First-principles data

Q: What does MACE-MPA-0 (machine-learned potential) give for monoclinic HfTiVMoO<sub>8</sub> (space group P2, monoclinic)?
A: The V/N is 13.0 Å3/atom.

Q: What does PET-OMAD-S (machine-learned potential) give for monoclinic ordered Ga<sub>0.5</sub>Al<sub>0.5</sub>Sb (space group Cm, monoclinic)?
A: The V/N is 28.8 Å3/atom.